Simulation summary

tetragonal NbLi$_2$KS$_4$ (space group I-42m)
functional: HSE06
calculated band gap E$_g$: 3.0 eV

cubic CuRbCs$_2$F$_6$ (space group Fm-3m)
functional: r²SCAN+U
shear modulus G: 17 GPa
Young modulus: 45 GPa